Calculated properties

r2SCAN meta-GGA run on BaIn₄Ge₂ in P4₂/mnm finished: spectral width of the indefinite-permittivity range = 0.00 eV, mean imaginary dielectric constant ε₂ due to interband transitions at wavelengths of 800 to 2500 nm = 67
r2SCAN meta-GGA run on LaYAuGa in F4̄3m finished: L* = 79, CIELAB a* = -5, color parameter b* = -1, CIELAB chroma C* = 5
r2SCAN meta-GGA run on La₃Ni₈Au in R3m finished: Fermi-level DOS projected onto La 5d orbitals (per eV per La atom) = 0.32, Fermi-level DOS projected onto La 4f orbitals (per eV per La atom) = 0.033, Fermi-level DOS projected onto Ni 3d orbitals (per eV per Ni atom) = 0.54, Fermi-level DOS projected onto Au 5d orbitals (per eV per Au atom) = 0.040
r2SCAN+U run on Bi₂CoGaO₆ in Cm finished: theoretical direct band gap = 1.83 eV, theoretical Eg^SOC = 1.69 eV
r2SCAN meta-GGA run on PrMgNi₄ in F4̄3m finished: volume-specific absorption cross-section σ_abs/V of a small sphere in H₂O (400–700 nm) = 19 μm²/μm³, volume-specific absorption cross-section σ_abs/V of a small sphere in H₂O (700–1350 nm) = 4.3 μm²/μm³
r2SCAN meta-GGA run on Sc₅PtAl₄ in P4/mmm finished: ε2 at 0.5 eV excluding the intraband (Drude) term = 27, ε2 at 0.75 eV excluding the intraband (Drude) term = 27, ε2 at 1 eV excluding the intraband (Drude) term = 24, ε2 at 1.25 eV excluding the intraband (Drude) term = 25, ε2 at 1.5 eV excluding the intraband (Drude) term = 35, ε2 at 2 eV excluding the intraband (Drude) term = 26
r2SCAN meta-GGA run on ScPdPtCu in F4̄3m finished: density of states at the Fermi level = 0.46 per eV per atom
r2SCAN+U run on Ba2CaMnFe2F14 in C2/c finished: first-neighbor distance r(Fe–F) = 1.91 Å, first-neighbor distance r(Mn–F) = 2.04 Å, first-neighbor distance r(Ca–F) = 2.23 Å, first-neighbor distance r(Ba–F) = 2.67 Å
r2SCAN meta-GGA run on In₂(HPO₃)₃ in P6₃/m finished: number of 3p electrons per phosphorus atom in filled states = 1.4, band center ε_3p − E_VBM of occupied P states = -4.67 eV, number of 2p electrons per oxygen atom in filled states = 5.0, band center ε_2p − E_VBM of occupied O states = -2.14 eV
r2SCAN meta-GGA run on TiNi₂Si₃ in I4/mmm finished: ΔEf = -0.54 eV per atom
r2SCAN+U run on SrMnCr₂O₈ in P3̄m1 finished: magnitude of CQ(Mn) = 18.3 MHz, maximum manganese nuclear quadrupole resonance (NQR) frequency = 5.50 MHz, electric field gradient Vzz at Cr = 1.88 ×10²¹ V/m², chromium electric field gradient (EFG) asymmetry parameter = 0.00, magnitude of CQ(Cr) = 6.81 MHz, maximum chromium nuclear quadrupole resonance (NQR) frequency = 3.41 MHz
r2SCAN meta-GGA run on NaRa₄CuO₄(CO₃)₂ in I4̄2m finished: electric field gradient Vzz at Na = 0.54 ×10²¹ V/m², sodium electric field gradient (EFG) asymmetry parameter = 0.00, magnitude of CQ(Na) = 1.35 MHz, maximum sodium nuclear quadrupole resonance (NQR) frequency = 0.674 MHz, electric field gradient Vzz at Ra = 7.86 ×10²¹ V/m², radium electric field gradient (EFG) asymmetry parameter = 0.45